transition-state theory on ωB97M-V//r2SCAN+rVV10 gives the reaction O-H* + HfI4 → O-HfI3* + HI on model SiOCH: methylated a-SiO₂, 2.8 Si-CH₃ nm⁻², 1.4 OH nm⁻² (1.45 nm² slab cell, gas phase at 10 Pa) (remark: r2SCAN+rVV10 missed its lab check on sticking probabilities; one patch of a glass that a learned potential made; the slab may have a lower form) an activation energy of the reaction from the adsorbed state, from the local Arrhenius slope at 250 °C of 0.62 eV, a log k (base 10, k in s⁻¹) for the surface reaction from the adsorbed state at 250 °C of 6.6, a log10 of the back-reaction rate constant in s⁻¹ at 250 °C of 6.1 and a log10 of the probability of reaction per gas-surface collision at 250 °C of -1.2.